First-principles data

We ran HSE06 on r2SCAN geometries on an O atom (bonded to 1 In and 2 Ga; 2.96 Å from the defect) at interstitial H (charge -1; as a hydroxyl; nearest metals In at 2.6 Å, In at 2.6 Å, Ga at 2.7 Å, Ga at 2.8 Å and Ga at 3.0 Å) in amorphous 1:2:1 indium-gallium-zinc oxide (remark: such values missed their lab check; a learned potential made the glass; metals trap two of the electrons, and in HSE06 such forms are almost never as stable as charge +1; includes a lasting rearrangement of the glass) and found that its ¹⁷O NMR quadrupolar coupling parameter C_Q is 4.53 MHz.

When the aqueous redox couple [VO2F(OH)]⁻/[VOF(OH)2(H2O)]⁻, written as [VO2F(OH)]⁻ + H2O + H⁺ + e⁻ ⇌ [VOF(OH)2(H2O)]⁻ is calculated with r2SCAN-D4/SMD//B3LYP-D4 with 12 explicit outer waters (remark: the method's mean absolute error on like measurements is 0.30 V), the E⁰ vs. standard hydrogen electrode is 0.12 V.

We ran RPBE//rev-vdW-DF2 on the reaction Mo(NH2)I4* → Mo(NH)I4* + H* on Mo/N-terminated β-Mo2N(001) (remark: this method puts whole depositions too far uphill; close to its periodic image, so may depend on the cell's size; a pose with a barely broken bond is lower) and found that its ΔE_rxn (species adsorbed separately) is 0.33 eV.

We ran PW6B95-D3(BJ)//ωB97X-D3(BJ) on the gas-phase addition MoO2Cl2 + SiCl(CH3)3 → MoO(Si(CH3)3(O))Cl3 (remark: not checked against measurements) and found that its enthalpy change of the reaction at 298 K is -33.9 kJ mol⁻¹.

When an O atom (bonded to 2 In and 1 Ga; to 2 In and 2 Ga without the defect; 3.22 Å from the defect) at an O vacancy (charge +2; the missing O was bonded to 3 In; nearest metals In at 2.2 Å, In at 2.3 Å, In at 2.4 Å, Ga at 3.6 Å and Ga at 3.8 Å) in non-crystalline In-Ga oxide of metal composition In:Ga = 3:1 is calculated with DFT-r2SCAN (remark: such values missed their lab check; a learned potential made the glass; includes a lasting rearrangement of the glass), the ¹⁷O NMR quadrupolar coupling parameter C_Q is 4.78 MHz and the EFG asymmetry parameter η is 0.41.

We ran PBEsol ΔSCF on r2SCAN+rVV10 geometries on a C atom (in C11H10Co2O5; bonded to O and Co; C-O 1.14 Å, C-Co 1.75 Å) of the adsorbed product of the step CCTBA → CO* + C11H10Co2O5* (CCTBA dissociates at its Co-C bond) on clean Pt(111) (surface coverage 0.94 nm⁻²) (remark: its lab check passed, but had no case like this; the program warned about the relaxation's electronic state; the product may have lower forms) and found that its BE(C 1s) relative to the Fermi edge with single-line experimental calibration is 285.80 eV.

When an O atom (in C6MoO6; bonded to C, and to 2 Ta of the surface; one of 2 alike) of reacted Mo(CO)6 (split into C5MoO5 (on Ta) and CO (on Ta)) on bare θ-TaN(0001), ending in Ta (surface coverage 1.12 nm⁻²) is calculated with r2SCAN ΔSCF on r2SCAN+rVV10 geometries (remark: not checked against measurements; the surface is metastable, as it has a lower form; other products may be lower), the O 1s XPS chemical shift (work function of the adsorbate-free surface added) from O bound to C in gas-phase molybdenum hexacarbonyl is -2.89 eV, the initial-state part of the O 1s shift (relative to O bonded to C in gaseous hexacarbonylmolybdenum, after adding the adsorbate-free surface's work function) is 0.08 eV and the final-state (screening) part of the O 1s shift (relative to O bonded to C in gaseous hexacarbonylmolybdenum, after adding the adsorbate-free surface's work function) is -2.97 eV.

When the reaction O-H* + WCl6 → O-WCl5* + HCl (first ligand exchange) on α-cristobalite SiO2(101) with a single-silanol density of 4.9 nm⁻² (in-plane supercell area of 1.63 nm²) is calculated with rev-vdW-DF2//r2SCAN+rVV10 (remark: r2SCAN+rVV10 missed its lab check on barriers; a lower path may exist), the energy barrier relative to the adsorbed reactants is 0.84 eV, the ΔETS (vs. separated reactants) is 0.37 eV, the reverse barrier from the adsorbed products is 1.09 eV and the overall barrier height including desorption, max(Ej − Ei) over all states i and later states j is 0.84 eV.

When a parallel bilayer of CdI2-type ZnBr2 on GaSe in AbbA CaB stacking (stacking order: bottom → top, anions: uppercase, in-plane lattices: strained to match) is calculated with optB86b-vdW (remark: not checked against measurements; sensitive to the choice of valence shells), the stacking energy relative to AbbA BcA is 1.13 meV per unit cell and the interlayer gap Δz between the interfacial atomic planes is 3.252 angstrom.

When a shorted capacitor of polar (Pca21) ZrO2 (001) between Ti-ended TiN(111) electrodes (8 cation planes thick, rock-salt TiN strained to fit the film, abrupt single-domain model, polarization counted from cubic fluorite, with 1/2 O removed for each outermost cation at its top interface, polarized away from the top interface) is calculated with LDA on r2SCAN+rVV10 geometries (remark: the same calculation in HSE06 missed its lab check), the Schottky barrier for electrons ΦBn (P away from the contact) is 0.66 eV, the Φn (P pointing toward the interface) is 0.53 eV, the Schottky barrier for holes ΦBp (P away from the contact) is 3.18 eV and the hole barrier Φh at the interface with positive bound polarization charge is 3.31 eV.

We ran ωB97X-D3(BJ) on the pre-reactive complex for gas-phase ligand exchange between Mo(CH3)3Cl2 and Al(CH3)3 to form Mo(CH3)4Cl and Al(CH3)2Cl (spin multiplicity 2) and found that its entropy difference ΔS vs. free reactants (298 K, 1 bar) is -156.7 J/(mol K), its Σq_Hirshfeld (atoms of reactant 1) is 0.26 e and its total spin population on the atoms of the first reactant is 0.99.

When the reaction Ru(PhEt)(chd)* → Ru(PhEt)* + chd* on Ru(10-15) precovered with 5.9 O per nm² (1.69 nm² cell, PhEt: ethylbenzene, chd: 1,3-cyclohexadiene) is calculated with harmonic transition-state theory on rev-vdW-DF2 (remark: this method missed its lab check on clean surfaces' barriers; the barrier may be far too high, as the path may not begin at the reactant's lowest pose; the layer rearranges into a higher form than its reference, and a lower one may exist; the search may have missed a lower arrangement of the layer; only an estimate, as no saddle converged; may be too fast, as any rise to the separated fragments isn't counted), the log₁₀ of the reaction probability per gas-surface collision at 300 °C, without blocking by the layer is 0.0.

When the tungsten-oxygen pair (W_Hf–O_i) in monoclinic HfO2 (P21/c) (charge +1, spin 1/2, about C1 symmetry, nucleus: O with 1 O at 2.03 Å and 3 Hf at 2.09 to 2.19 Å, 2.03 Å from the atom with the most spin) is calculated with r2SCAN on HSE06 geometries (remark: this charge is never the stable one), the CQ(¹⁷O) is -4.05 MHz and the atomic spin population (Voronoi partitioning) is 0.395 electrons.

When S-covered CoSi2(111), Si-Co-Si trilayer terminated (0.9 S per nm², starting from the bare surface) (surface area of 1.10 nm² per cell) is calculated with rev-vdW-DF2//r2SCAN+rVV10, the φ is 5.38 eV and the Φ(modified) − Φ(unmodified) is 0.08 eV.

We ran r2SCAN+rVV10 with HSE06 band edges on indium incorporated on the bismuth sublattice (In_Bi) in rhombohedral Bi2Se3 (R-3m) (atoms exchanged with reservoirs of the pure elements) (remark: not checked against measurements) and found that its formation energy with the Fermi level at midgap is -0.47 eV and its thermodynamically stable charge state at EF = E_VBM + Eg/2 is 0.00 e.

We ran HSE06 ΔSCF on r2SCAN+rVV10 geometries on an O atom (bonded to C; O-C 1.14 Å; one of 3 alike) of intact adsorbed Mo(CO)6 on bare β-Ga2O3 (010) surface (surface coverage 0.73 nm⁻²) (remark: its lab check passed, but had no case like this; the surface is metastable, as it has a lower form) and found that its BE(O 1s) relative to E_vac of the surface prior to adsorption (single-line experimental calibration) is 539.69 eV and its O 1s binding energy shift relative to the substrate peak is 3.40 eV.

When the reaction MoF6* + SiI3* → MoF5* + SiFI3* on Si-terminated Mo5Si3(110) is calculated with optB88-vdW//rev-vdW-DF2 (remark: the same calculation in rev-vdW-DF2 missed its lab check; the path may rise further; a much lower path may exist; only an estimate, as no saddle converged; further bonds break past the saddle), the energy barrier measured from the isolated adsorbed reactants is 1.03 eV.

When the reaction Si2Cl6* → 2 SiCl3* on Si-terminated tetragonal MoSi2(112) precovered with 1.8 C6H6 per nm² (in-plane cell area 1.65 nm²) is calculated with harmonic transition-state theory on RPBE//rev-vdW-DF2 (remark: only an estimate, as no saddle converged; may be too fast, as any rise to the separated fragments isn't counted; further bonds break past the saddle; the reactant is unbound in this method, so this means little), the lg(k_fwd/s⁻¹) at 200 °C is -10.6, the lg(k_fwd/s⁻¹) at 300 °C is -6.6 and the lg(k_fwd/s⁻¹) at 400 °C is -3.8.

When the recoil ejection of W from the surface of initially adsorbate-free W(110) slab with Cl added at an areal density of 7.1 nm⁻² (kick along the outward normal to the W atom, which has 10 W-W and 2 W-Cl bonds to the surface and lies 1.93 Å below the highest atom, 0.85 nm² cell at 0 K, one trajectory after a recoil of 13.18 eV, the departing fragment being the kicked atoms with any ligands that hung on them, less any that have broken away) is calculated with r2SCAN molecular dynamics, the drag-back force on the escaping fragment at 157.51 fs is 1.03 eV/Å, the drag-back force on the escaping fragment at 202.17 fs is 1.03 eV/Å, the drag-back force on the escaping fragment at 260.22 fs is 1.24 eV/Å and the drag-back force on the escaping fragment at 367.31 fs is 0.20 eV/Å.

When an unsupported nanowire of diameter 1.48 nm with its axis along [100], made of Al2Cu (I4/mcm) (periodic Al48Cu24 cell of 72 atoms, current parallel to the wire, at 300 K) is calculated with RPBE on rescaled r2SCAN geometries (remark: not checked against measurements; partly reconstructed from the ideal cut), the ballistic Landauer conductance at μ − EF = -0.1 eV is 11.2 G₀.

When an In atom (bonded to 6 O at 2.11 to 2.27 Å) (the lower in coupling of 2 such) in non-crystalline In-Zn oxide of metal composition In:Zn = 1:2 (melt-quench model no. 3, without defects) is calculated with LAK on r2SCAN geometries (remark: such values missed their lab check, which had only other elements; a learned potential made the glass; the sign means little, as η is near 1), the ¹¹⁵In C_Q is 60 MHz.

We ran ωB97M-V//ωB97X-D3(BJ) on the gas-phase dissociation Se(NMe2)2⁺ → Se(NMe2) + NMe2⁺ (rearranged) (remark: not checked against measurements) and found that its 0 K dissociation energy is 0.28 eV.

When the carbon-oxygen pair (C_P–O_P) in InP (charge 0, Cs symmetry, local vibrational mode: the 3rd highest of 6, mainly a stretch of In-C) is calculated with HSE06 at r2SCAN's lattice (remark: the structure may be metastable in r2SCAN), the vibrational wavenumber in the harmonic approximation using a cell with 64 sites and a single k point is 489 cm^-1.

When the C adatom on the (111) surface of Ir (Fm-3m) (C* in the middle of the terrace (CN = 1 to terrace Ir), one adsorbate per 8.1 Å step length, non-reconstructed (332) vicinal slab, 12.5 Å terraces, close-packed B-step with a triangular microfacet) is calculated with DFT-PBEsol, the vertical distance above the unrelaxed terrace plane is 2.09 angstrom and the shortest C-Ir interatomic distance is 1.72 angstrom.

When an O atom (neighbours Ga at 1.84 Å (which has 4 O), Ga at 1.84 Å (4 O), Ga at 1.87 Å (4 O); 3.92 Å from the defect) at an O vacancy holding one H (charge +1; as H on metal; the missing O was bonded to 2 Ga and 1 Zn; nearest metals Ga at 1.8 Å, Zn at 2.1 Å, Ga at 2.7 Å, Ga at 3.6 Å and Ga at 3.6 Å) in amorphous Ga-Zn oxide (Ga:Zn = 2:1) is calculated with HSE06 on r2SCAN geometries (remark: such values missed their lab check; a learned potential made the glass), the ¹⁷O NMR quadrupolar coupling parameter C_Q is 5.95 MHz and the EFG asymmetry parameter η is 0.24.

When an ordered monolayer of the thiol C10H5F17S (R-SH → RS* + H*, R = 1H,1H,2H,2H-perfluorodecyl, H* on a surface anion) on adsorbate-free α-Al2O3(1-102) (coverage 2.05 molecules nm⁻², 1 per surface cell) is calculated with optB88-vdW on rev-vdW-DF2 geometries (remark: not checked against measurements), the reaction energy per molecule relative to the uncoated surface and gas-phase molecules (negative = favorable) is -2.74 eV.

When a C atom (in C8H13Pt; bonded to 3 H and Pt; C-Pt 2.06 Å) of reacted Pt(MeCp)Me3 (split into C8H13Pt (on Ge and Si) and CH3 (on Si)) on clean Si0.5Ge0.5(100)-p(2×2) with buckled dimers (surface coverage 0.82 nm⁻²) is calculated with r2SCAN+rVV10 (remark: one random arrangement of the alloy; other products may be lower), the distance from C to its nearest bonded H neighbour is 1.09 angstrom, the d_max(C–H) is 1.10 angstrom and the vertical position with respect to the top non-H surface atom prior to adsorption is 2.2 angstrom.

We ran DFT-HSE06 on the platinum-lithium pair (Pt_Si–Li_i) in Si (charge -1, spin 1, about Cs symmetry, nucleus: Pt with 4 Si at 2.32 to 2.35 Å and 1 Li at 2.45 Å, part of the defect and with the most spin) (remark: the ground state is unsure; sensitive to the k-mesh) and found that its atomic spin population (Voronoi partitioning) is 0.501 electrons, its PAW-sphere s spin population of the atom is 0.003 electrons, its p-orbital spin population in the atom's PAW sphere is 0.048 electrons and its integrated d spin density inside the atomic PAW sphere is 0.194 electrons.

We ran optB88-vdW//rev-vdW-DF2 on CH2 adsorbed on Mo(110) precovered with 2.3 (Cp) per nm² (1.75 nm² cell) (remark: the same calculation in rev-vdW-DF2 missed its lab check on clean surfaces) and found that its formation energy with CH4(g) and H2(g) as reference states is 0.25 eV.

When an O atom (bonded to 2 Ga and 1 Zn; 3.40 Å from the defect) at interstitial H (charge -1; as H on metal; nearest metals Ga at 1.5 Å, Zn at 2.2 Å, Ga at 2.7 Å, Ga at 3.0 Å and Ga at 3.3 Å) in amorphous Ga-Zn oxide (Ga:Zn = 5:1) is calculated with LAK on r2SCAN geometries (remark: such values missed their lab check; a learned potential made the glass; usually not the lowest form at this charge; includes a lasting rearrangement of the glass), the ¹⁷O NMR quadrupolar coupling parameter C_Q is 4.69 MHz.

We ran optB86b-vdW on r2SCAN geometries on vacancy-assisted zinc migration in TiRu (Pm-3m) (at a Ru lattice site with a paired Ru vacancy, rich limits bounded by the pure elements or by spontaneously forming vacancies, no competing compounds included) (remark: the same calculation in r2SCAN missed its lab check; an upper bound; diffusion in real samples may be far faster) and found that its Q with thermal equilibrium vacancies (Ru-rich limit) is 6.60 eV and its Q with thermal equilibrium vacancies (Ti-rich limit) is 5.07 eV.

When a surface N atom (bonded to 5 Ti, and to Si of the adsorbate; 0.1 Å above the adsorbate-free surface's top heavy atom) beside the adsorbed product of the step SiH3(NSi2H6) → SiH3* + NSi2H6* on clean TiN(100) (surface coverage 0.86 nm⁻²) is calculated with PBEsol ΔSCF on r2SCAN+rVV10 geometries (remark: its lab check passed, but had no case like this; the program warned about the relaxation's electronic state; the product may have lower forms), the BE(N 1s) relative to the Fermi edge with single-line experimental calibration is 397.80 eV and the N 1s binding energy shift relative to the substrate peak is 0.37 eV.